Simulation summary

## (130)-oriented orthorhombic C2 Ga1 Nb4 surface in No. 63
the study of adsorption in HSE06 (starting from r2SCAN's structures) results
adsorption energy E_ads of H at the HSE06 level: -1.42 eV
adsorption energy E_ads of Cl at the HSE06 level: -2.67 eV
E_ads(H) − E_ads(Cl) (HSE06): 1.25 eV

## (100)-oriented tetragonal Ba2 S3 surface in No. 109
the study of adsorption in HSE06 (starting from r2SCAN+rVV10's structures) results
remark: at this coverage
adsorption energy E_ads of H at the HSE06 level: 0.76 eV

## (110)-oriented tetragonal Al2 Te4 Zn1 surface in No. 82
the study of adsorption in HSE06 (starting from r2SCAN+rVV10's structures) results
remark: at this coverage
adsorption energy E_ads of H at the HSE06 level: 0.66 eV

## (210)-oriented orthorhombic As1 Os1 Zr1 surface in No. 62
the study of adsorption in HSE06 (starting from r2SCAN's structures) results
adsorption energy E_ads of H at the HSE06 level: -0.948 eV

## (210)-oriented orthorhombic Ir1 Ni1 Si1 surface in No. 62
the study of adsorption in HSE06 (starting from r2SCAN's structures) results
adsorption energy E_ads of H at the HSE06 level: -0.812 eV

## (0001)-oriented hexagonal Hf5 Rh3 surface in No. 193
the study of adsorption in HSE06 (starting from r2SCAN's structures) results
adsorption energy E_ads of H at the HSE06 level: -1.231 eV

## Zr4AsTe5 in C2/m, (100) surface
the study of adsorption in HSE06 (starting from r2SCAN's structures) results
adsorption energy E_ads of H at the HSE06 level: 0.468 eV

## (110)-oriented cubic In2 Li1 Pd1 surface in No. 225
the study of adsorption in HSE06 (starting from r2SCAN's structures) results
adsorption energy E_ads of H at the HSE06 level: 0.11 eV
adsorption energy E_ads of S at the HSE06 level: -1.602 eV
E_ads(H) − E_ads(S) (HSE06): 1.71 eV